DFT results

Calculations on HCOOH* → CHOH* + O* on Ru(10-15) at a DMBD precoverage of 1.2 nm⁻² (1.69 nm² cell, dmbd: 2,3-dimethylbutadiene) with RPBE//rev-vdW-DF2 (remark: the clean surface was searched harder than the layer; the clean surface's cell may differ in width) yield an E_TS(covered) − E_TS(clean), both relative to the gas phase of -0.08 eV.